Computed values

crystal	symmetry	case	theory	result
CuGaS1.5Te0.5	I-42d, tetragonal	statistically disordered mixed crystal	r²SCAN+rVV10	average Cu–Te nearest-neighbor distance 2.55 Å; average Cu–S nearest-neighbor distance 2.30 Å; average Ga–Te nearest-neighbor distance 2.57 Å; average Ga–S nearest-neighbor distance 2.32 Å
tetragonal NaAgF4 (sodium silver fluoride)	I4/mcm, tetragonal	(001) slab, terminated by half a layer of Na, with 2 F beneath	r2SCAN	mean in-plane tensile surface stress -0.7 N/m
triclinic C9H10CeNO12(010) surface	P-1, triclinic	terminated by half a layer of H, with H beneath	r²SCAN+rVV10	computed surface band gap 0.49 eV
β-Si3N4	P63/m	Au on Si's site	HSE06	zero-phonon line energy E_ZPL for capture of a hole by the defect with charge -3 3.37 eV; lattice relaxation energy for hole capture by the -3 charge state 0.99 eV; average phonon energy ⟨ħω⟩ for hole trapping at a defect of charge -3 64 meV; classical barrier ΔEb for non-radiative hole capture in the -3 charge state 1.43 eV; PL peak position for radiative hole capture by the -3 charge state 2.38 eV; photoluminescence linewidth at 300 K for recombination of a valence-band hole with the defect in charge state -3 0.64 eV